First-principles data

Within RPBE ΔSCF on r2SCAN+rVV10 geometries, a Si atom (bonded to 2 N and 2 C) of intact adsorbed SiMe2(NMe2)2 on clean (111) surface of rhodium (surface coverage 1.01 nm⁻²) (remark: its lab check passed, but had no case like this; the hole is probably overscreened in this small cell) is found to have a core-level Si 2p3/2 binding energy (from the Fermi level, calibrated to one measured line) of 101.80 eV.

Substitutional Si on the Co sublattice paired with a single Co vacancy in cubic CoSi2 (space group Fm-3m) was studied in RPBE + transition-state theory with r2SCAN vibrations (remark: the same calculation in r2SCAN missed its lab check on diffusion in compounds; the vibrations may not be converged with the k-points), where its log10 of the defect's own diffusion coefficient in cm²/s at 300 °C equals -18.9.

Within rev-vdW-DF2, Pt-site Co in free-standing 1T-PtSe2 single layer is found to have a most stable charge with Fermi level in mid gap of -1 e.

The reaction 1/2 Br2(g) → Br(surface) on Si(100)-p(2×2) + 1.7 Br/nm², adsorbed on the bare buckled-dimer surface (simulation cell with a 1.18 nm² cross-section parallel to the surface) was studied in r2SCAN+rVV10 (remark: this method missed its lab check on metals), where its mean reaction energy (from zero up to this coverage) equals -2.47 eV.

the oxidative attack of H2O2 on the Si–Si bond of Si(SiH3)2(OH)–SiH3 (a cluster representing silicon) in water (1 further explicit water, etchant at 1 mol/L, an alternative to the lowest path found, one-step oxidation) was studied in r2SCAN-D4/SMD//B3LYP-D4 (remark: this method missed its lab check), where its Gibbs energy barrier at 25 °C (largest rise from the reactants or any minimum reached first) equals 72.0 kJ/mol.

[PO4]³⁻ dissolved in water (tetrahedral configuration, multiplicity 1) was studied in ωB97M-V/SMD//B3LYP-D4 with 12 explicit outer waters, where its mean total intrinsic atomic orbital charge on the outer waters equals -1.07 e.

F bound to the Ir vacancy in tetragonal IrO2 (space group P4_2/mnm) (F coordinated by 2 Ir and 1 O, host O displaced from the lattice sites) was studied in r²SCAN, where its Bader charge of F equals -0.57 e and its Bader volume of F equals 11.0 Å³.

The CTB on (111) in cubic ZnSe (space group F-43m) (rotational twin, free-electron concentration 2×10²⁰ cm⁻³) was studied in HSE06 on r2SCAN geometries (remark: not checked against measurements; the cell has little or no gap), where its fault energy equals 7.0 mJ/m².

Within LAK on r2SCAN geometries, an O atom (bonded to 1 Ga and 2 Zn at 1.85 to 1.97 Å) in amorphous In-Ga-Zn oxide (In:Ga:Zn = 1:1:4) (defect-free, quenched sample 2) (remark: such values missed their lab check; a learned potential made the glass) is found to have a quadrupole coupling C_Q of ¹⁷O of 4.35 MHz.

Within PBE0-D3(BJ)//ωB97X-D3(BJ), the gas-phase dissociative electron attachment e⁻ + Ru(acac)(cod) → Ru(cod)⁻ + acac (acac: acetylacetonato, cod: 1,5-cyclooctadiene) (remark: not checked against measurements) is found to have a thermochemical threshold energy at 0 K of 4.01 eV.

Within r2SCAN+rVV10//rev-vdW-DF2, CH2NH adsorbed on the (131) surface of C54-phase TiSi2 with mixed Si/Ti termination (lattice parameters a < b < c) (remark: the same calculation in rev-vdW-DF2 missed its lab check) is found to have an adsorption energy (negative if bound) of -2.44 eV and a formation energy (against CH4(g), NH3(g) and H2(g)) of 0.24 eV.

Within B2GP-PLYP-D3(BJ)//ωB97X-D3(BJ), F⁺ fragment ion production via e⁻ + SeF3 → SeF2 + F⁺ + 2e⁻ in the gas phase (remark: not checked against measurements) is found to have a thermochemical threshold energy at 0 K of 20.02 eV.

Within r2SCAN on r2SCAN+rVV10 geometries, the reaction Si-O + H2 → Si-H + H-O of one molecule with one Si-O bond in phosphorus-doped oxide (PSG) with 1 P per 8 Si (Si32P4O74 cell) (one site picked for a low-lying product, d(Si–O) = 1.63 Å, ∠Si–O–Si = 156°, attacked Si bound to 4 O, leaving O to 2 Si) (remark: the same calculation in r2SCAN+rVV10 missed its lab check on reaction energies; the glass is a bond-switching model) is found to have a reaction energy (from the free gas and the empty glass, negative if favourable) of 0.62 eV.

An N atom (in C2H6N; bonded to 2 C, and to Ga of the surface) of reacted Ti(NMe2)4 (split into C6H18N3Ti (on O and Zn) and C2H6N (on Ga)) on InGaZnO4 (amorphous, bare surface) (surface coverage 0.86 nm⁻²) was studied in r2SCAN ΔSCF on r2SCAN+rVV10 geometries (remark: not checked against measurements; one small patch, and a learned potential made the glass; other products may be lower), where its core-level N 1s binding-energy shift (relative to N bonded to 2 C and Ti in gaseous Ti(NMe2)4) equals 0.85 eV, its initial-state part of the N 1s shift (relative to N bonded to 2 C and Ti in gaseous Ti(NMe2)4) equals 1.59 eV and its final-state (screening) part of the N 1s shift (relative to N bonded to 2 C and Ti in gaseous Ti(NMe2)4) equals -0.74 eV.

wurtzite-type GaN with calcium substituted on 8.33% and silicon on 8.33% of the cation sites (fully relaxed, single Ga40Ca4Si4N48 SQS) was studied in r2SCAN+rVV10, where its density equals 5.587 g/cm³, its effective polar phonon frequency (perpendicular to c) equals 534 cm-1 and its effective polar phonon frequency (along c) equals 517 cm-1.

Within HISS + transition-state theory with r2SCAN prefactors, hydrogen interstitial (H_i) in amorphous In-Zn oxide with In:Zn = 1:3 (153-atom cell, configuration 2) (remark: a learned potential made the glass; the activation energy is too high, to judge by measurements) is found to have a log10 of the defect's diffusivity in cm²/s (charge +1, at 100 °C) of -21.3, a log10 of the defect's diffusivity in cm²/s (charge +1, at 200 °C) of -16.9, a log10 of the defect's diffusivity in cm²/s (charge +1, at 300 °C) of -14.0 and a log10 of the defect's diffusivity in cm²/s (charge +1, at 400 °C) of -12.0.